| Formula | Symmetry | Functional | Formation enthalpy [eV/atom] |
|---|---|---|---|
| BaMgSn2Te4 | P2/m | r²SCAN+SOC | -0.79 |
| Ba2FeGa | R3m | DFT (PBEsol) | 0.05 |
| C2Hf3N2Ti | P4/mmm | HSE06 hybrid DFT | -1.45 |
| LiTiPtTl | F-43m | DFT (PBEsol) | -0.47 |
| Al2Cu6GaMg3 | C2/m | optPBE-vdW | -0.15 |
| Cd2Hg2STe3 | P3m1 | vdW-DF3-opt1 | -0.26 |
| GeHfTa | Ima2 | r²SCAN-L | -0.45 |
| c-Hf3N4 | - | DFT (PBEsol) | -1.71 |
| Cu2S3SeSi | P1 | DFT (PBEsol) | -0.34 |
| NaRhSe2 | R3m | r2SCAN meta-GGA | -0.83 |
| AuFe2Pd3 | P4/mmm | DFT-LDA | -0.02 |
| In2O4Sr | Cmcm | SevenNet-l3i5 (machine-learned potential) | -1.94 |